DFT results

amorphous form of Ga$_{2}$O$_{3}$, O atom (of a hydroxyl; neighbours Ga at 1.85 Å (which has 4 O), Ga at 1.93 Å (5 O); H at 1.021 Å; 1.02 Å from the defect) at interstitial H (charge +1; as a hydroxyl; nearest metals Ga at 2.3 Å, Ga at 2.3 Å, Ga at 2.5 Å, Ga at 2.5 Å and Ga at 3.1 Å) / r²SCAN ΔSCF (remark: a learned potential made the glass; without the cell's charged background, about 0.2 eV higher per unit of positive charge) / core-electron binding energy shift ΔCEBE of O 1s from the O mean in the defect-free film 0.77 eV
ordered Mg$_{0.5}$Zn$_{0.5}$O in #26, Sc$_{Zn}$ center, an ordered alloy / r²SCAN with HSE06 band edges (remark: a further charge may be stable; this method missed its lab check) / most positive stable charge state 1 e / lower end of the stable charge-state range 0.00 e
a-GaZnO (Ga:Zn = 2:1), Zn atom (bonded to 4 O at 1.95 to 2.19 Å), defect-free, quenched sample 8 / LAK on r²SCAN geometries (remark: such values missed their lab check; a learned potential made the glass) / ⁶⁷Zn quadrupole coupling C_Q (eQV_zz/h) 26.7 MHz
Cl-covered Si$_{0.5}$Ge$_{0.5}$(100) surface (2×1, 1 Cl on each dimer atom), etch step Cl2(g) → Cl (held as an anion, near the surface but with no covalent bond to it) + Cl (on a further Ge and a further Si), with the surface's Ge-Si parted (the first reaction of Cl2 near the Si-Ge back bond of (*Ge)2(*GeCl)SiCl), near the site: one Ge that starts bonded to Si at 2.38, Ge at 2.44, Ge at 2.44 and Ge at 2.45 Å, 1.22 nm² cell / RPBE//r²SCAN+rVV10 (remark: r2SCAN+rVV10 missed its lab check on barriers; another bond may react more easily; one random arrangement of the alloy) / activation energy E$_{a}$ with respect to the adsorbed reactant state 1.04 eV / ΔE$_{TS}$ vs. isolated reactants 1.13 eV / backward activation energy E$_{a}$,b 0.43 eV / overall barrier height (largest energy of any state relative to any preceding state) 1.13 eV